Simulation summary

- short-circuited V/BaTiO₃/V heterostructure (tetragonal P4mm film, all layers (001)-oriented), 17 cation planes thick, ending in BaO, bcc V strained to fit the film, started as one domain, polarity named as it started, planes counted from the interface that the polarization points away from: r2SCAN+rVV10 (remark: not checked against measurements; the electrode is strained by up to 5.9%; the film split into two opposed domains, so its polarization and field are only means) polar cation–anion offset (out of plane, cation plane no. 7) 0.09 Å, polar cation–anion offset (out of plane, cation plane no. 8) 0.07 Å, polar cation–anion offset (out of plane, cation plane no. 9) 0.03 Å, polar cation–anion offset (out of plane, cation plane no. 10) -0.01 Å, polar cation–anion offset (out of plane, cation plane no. 11) -0.05 Å, polar cation–anion offset (out of plane, cation plane no. 12) -0.10 Å
- Mo(110)/wz-Al₀.₆₇Sc₀.₃₃N(0001)/Mo(110) heterostructure under short-circuit conditions, 8 cation planes thick, ordered alloy with zigzag chains of the rarer cation, at +1% biaxial strain, bcc Mo strained to fit the film, abrupt single-domain model, planes counted from the interface that the polarization points away from: r2SCAN+rVV10 (remark: not checked against measurements) polar cation–anion offset (out of plane, cation plane no. 7) 0.48 Å, polar cation–anion offset (out of plane, cation plane no. 8) 0.51 Å
- short-circuited Pt/BaTiO₃/Pt heterostructure (tetragonal P4mm film, all layers (001)-oriented), 17 cation planes thick, ending in BaO, fcc Pt strained to fit the film, abrupt single-domain model, with Pb in place of all the outermost cations at its top interface, polarized toward the top interface, planes counted from the interface that the polarization points away from: r2SCAN+rVV10 (remark: not checked against measurements) polar cation–anion offset (out of plane, cation plane no. 7) 0.12 Å, polar cation–anion offset (out of plane, cation plane no. 8) 0.14 Å, polar cation–anion offset (out of plane, cation plane no. 9) 0.12 Å, polar cation–anion offset (out of plane, cation plane no. 10) 0.13 Å, polar cation–anion offset (out of plane, cation plane no. 11) 0.12 Å, polar cation–anion offset (out of plane, cation plane no. 12) 0.13 Å
- a shorted capacitor of wurtzite Al0.86B0.14N (0001) between Ta-ended TaN(111) electrodes, 8 cation planes thick, ordered alloy with zigzag chains of the rarer cation, rock-salt TaN strained to fit the film, single domain, planes counted from the interface that the polarization points away from: r2SCAN+rVV10 (remark: not checked against measurements; an interface reacted) polar cation–anion offset (out of plane, cation plane no. 7) 0.56 Å, polar cation–anion offset (out of plane, cation plane no. 8) 0.53 Å
- TaC/Zn₀.₆₇Mg₀.₃₃O/TaC stack in short circuit ((0001)-oriented wurtzite film, C-terminated (111) electrodes), 8 cation planes thick, ordered alloy with zigzag chains of the rarer cation, rock-salt TaC strained to fit the film, abrupt single-domain model, planes counted from the interface that the polarization points away from: r2SCAN+rVV10 (remark: not checked against measurements) polar cation–anion offset (out of plane, cation plane no. 7) 0.65 Å, polar cation–anion offset (out of plane, cation plane no. 8) 0.68 Å
- a shorted capacitor of wurtzite AlN (0001) between Ru(0001) electrodes, 8 cation planes thick, hcp Ru strained to fit the film, abrupt single-domain model, with 1/3 N added for each outermost cation at its top interface, polarized away from the top interface, planes counted from the interface that the polarization points away from: r2SCAN+rVV10 (remark: not checked against measurements) polar cation–anion offset (out of plane, cation plane no. 7) 0.60 Å, polar cation–anion offset (out of plane, cation plane no. 8) 0.64 Å
- short-circuited Pt/PbZr₀.₅Ti₀.₅O₃/Pt heterostructure (tetragonal P4mm film, all layers (001)-oriented), 16 cation planes thick, ending in (Zr,Ti)O2 below and PbO above, ordered alloy, fcc Pt strained to fit the film, abrupt single-domain model, polarized away from the top interface, planes counted from the interface that the polarization points away from: r2SCAN+rVV10 (remark: not checked against measurements) polar cation–anion offset (out of plane, cation plane no. 7) 0.43 Å, polar cation–anion offset (out of plane, cation plane no. 8) 0.32 Å, polar cation–anion offset (out of plane, cation plane no. 9) 0.43 Å, polar cation–anion offset (out of plane, cation plane no. 10) 0.32 Å, polar cation–anion offset (out of plane, cation plane no. 11) 0.43 Å, polar cation–anion offset (out of plane, cation plane no. 12) 0.32 Å
- RuAl(110)/Pca2_1-Hf₀.₅Zr₀.₅O₂(001)/RuAl(110) heterostructure under short-circuit boundary conditions, 8 cation planes thick, ordered alloy, CsCl-type RuAl strained to fit the film, abrupt single-domain model, polarization counted from cubic fluorite, with 1/2 O added for each outermost cation at its top interface, polarized away from the top interface, planes counted from the interface that the polarization points away from: r2SCAN+rVV10 (remark: not checked against measurements) polar cation–anion offset (out of plane, cation plane no. 7) 0.30 Å
- Pt(111)/wz-Al₀.₆₇Sc₀.₃₃N(0001)/Pt(111) heterostructure under short-circuit conditions, 8 cation planes thick, ordered alloy with zigzag chains of the rarer cation, fcc Pt strained to fit the film, abrupt single-domain model, polarized from bottom to top, with one N moved from the film's outermost layer into the electrode at the top interface, one per 55 Å², neutral cell, planes counted from the interface that the polarization points away from: r2SCAN+rVV10 (remark: not checked against measurements) polar cation–anion offset (out of plane, cation plane no. 7) 0.48 Å, polar cation–anion offset (out of plane, cation plane no. 8) 0.67 Å
- Ir(001) top electrode / P4mm BaTiO₃(001) / SrO-terminated SrRuO₃(001) bottom electrode stack under short-circuit conditions, 17 cation planes thick, ending in TiO2, cubic perovskite SrRuO3 and fcc Ir strained to fit the film, abrupt single-domain model, polarized away from the top interface, reached by spontaneous reversal from the opposite polarity, planes counted from the interface that the polarization points away from: r2SCAN+rVV10 (remark: not checked against measurements) polar cation–anion offset (out of plane, cation plane no. 7) 0.13 Å, polar cation–anion offset (out of plane, cation plane no. 8) 0.11 Å, polar cation–anion offset (out of plane, cation plane no. 9) 0.13 Å, polar cation–anion offset (out of plane, cation plane no. 10) 0.11 Å, polar cation–anion offset (out of plane, cation plane no. 11) 0.13 Å, polar cation–anion offset (out of plane, cation plane no. 12) 0.11 Å